When a (001) slab of ScNbGe (slab thickness of about 7 Å, indexed in the ordered cell, Sc atoms nearest the surface replaced with Sb) is calculated with LDA (remark: doubtful), the density of states within about 0.2 eV of the Fermi level is 0.463 states/eV per atom.
When the (10-10) face of YbZnSn (P63mc) (slab thickness = 4.0 Å) is calculated with SOGGA (remark: doubtful), the density of states within about 0.2 eV of the Fermi level is 0.524 states/eV per atom.
We ran LDA on an atomically thin sheet of Li2OsCl6 (R-3) (thickness 1 layer) and found that its density of states within about 0.2 eV of the Fermi level is 0.680 states/eV per atom, its spin polarisation near the Fermi level is -99.23 % and its largest spin moment on one atom is 1.386 μB.
We ran r2SCAN+SOC on the (010) surface of In4Sn5 (C2/m) (7.2 Å film) (remark: doubtful) and found that its density of states within about 0.2 eV of the Fermi level is 0.315 states/eV per atom.
We ran r2SCAN+D3(BJ) on the (010) surface of CaZn2AlSi (Imm2) (12.3 Å film) (remark: doubtful) and found that its density of states within about 0.2 eV of the Fermi level is 0.293 states/eV per atom.
We ran r2SCAN on the (0001) face of Pd3In (P63/mmc) (slab thickness = 20.4 Å) and found that its density of states within about 0.2 eV of the Fermi level is 0.702 states/eV per atom.
We ran HSE06 on the (11-20) surface of Au2AgInSb (P3m1) (6.4 Å film) (remark: doubtful) and found that its density of states within about 0.2 eV of the Fermi level is 0.302 states/eV per atom.
We ran HSE03 on a (110) slab of Y3Pt2Ni (~12 Å thick ({110} of the parent cubic lattice)) and found that its density of states within about 0.2 eV of the Fermi level is 0.526 states/eV per atom.